rev-vdW-DF2 gives an ordered monolayer of the carboxylic acid C12H24O2 (R-COOH → RCOO* + ½ H2, R = undecyl) on unmodified nickel (111) (3.85 molecules per nm², 1 per cell) (remark: this kind of calculation missed its lab check; such tilts were far too large) a tilt angle of the tails relative to the surface normal of 46 deg. rev-vdW-DF2 predicts that an ordered monolayer of the thiol C12H23F3S (R-SH → RS* + ½ H2, R = 12,12,12-trifluorododecyl) on unmodified rhodium (111) (4.02 molecules per nm², 1 per cell) (remark: this kind of calculation missed its lab check; such tilts were far too large) has a tilt angle of the tails relative to the surface normal of 45 deg. rev-vdW-DF2 predicts that an ordered monolayer of the phosphonic acid C12H24F3O3P (R-PO(OH)2 → RPO3H* + H*, R = 12,12,12-trifluorododecyl, H* on a surface anion) on clean rutile TiO2(110) slab (2.61 molecules per nm², 1 per cell) (remark: this kind of calculation missed its lab check; sensitive to the slab's thickness; such tilts were far too large) has a tilt angle of the tails relative to the surface normal of 62 deg.